First-principles data

formula	symmetry	functional	cohesive energy [eV atom⁻¹]
TlO3Br	R3m, No. 160	AFQMC	2.617
GaSF	P3m1, No. 156	AFQMC	3.906